DFT results

crystal & space group & theory & reflectance difference between polarizations at 555 nm [points] \\
\hline
rhombohedral La$_{8}$Mg$_{2}$P$_{3}$S$_{6}$ & R$\bar{3}$m, #166 & r2SCAN+rVV10 & 3 \\
Ba4PbBi2SbO12 & R-3 & r²SCAN & 4 \\
Na2TlW2Mo2O12 & P42/nnm & r²SCAN & 0 \\
monoclinic Y$_{2}$Sc$_{3}$S$_{6}$ & C2/m, #12 & r²SCAN & 1 \\